Simulation summary

orthorhombic NbO4V [#65], uniaxial ε_[100] = +2.4%, ε⊥ = 0 / PBEsol / average nearest-neighbor distance: 1.985 angstrom / distance from niobium to the closest atom in its first coordination shell: 2.003 angstrom / longest Nb bond length in the first coordination shell: 2.032 angstrom
rock-salt lanthanum antimonide, (001) plane strained biaxially by -1% / WC+SOC (remark: doubtful) / electronic density of states near the Fermi level (within about 0.2 eV): 0.157 states/eV per atom
trigonal Cu3MgO4 [#156] / SevenNet-0 (machine-learned potential) / softest optical mode frequency at q = 0 (negative if unstable): 46.86 cm^-1
aluminum nitride, freestanding sheet, uniaxially strained by -0.8% along a shortest lattice vector / GLLB-SC / computed minimum direct band gap: 6.523 eV
rhombohedral ClHg2P [#160] / LDA / electronic density of states near the Fermi level (within about 0.2 eV): 0.142 states/eV per atom
cubic magnesium sulfide [#216] / PBE / polycrystalline Poisson's ratio ν (Hill average): 0.341 / polycrystalline longitudinal elastic wave velocity vl: 6.363 km s⁻¹ / vt (polycrystal): 3.125 km s⁻¹ / θD from elastic constants: 366.8 K
rock-salt TiN [Fm-3m], +3% shear strain between [001] and [110] / PBE / computed band-gap energy: 0.0 eV [lab value: unstrained TiN (rock-salt (B1), Fm-3m): band gap 0 eV (a metal, no gap)]
cubic SrTiO3 [Pm-3m], -3.6% biaxial strain in the (110) plane, other dimensions held / rigid-ion Morse (force field) / strain energy Es: 44.76 meV per atom / average in-plane stress (tensile positive): -18.05 GPa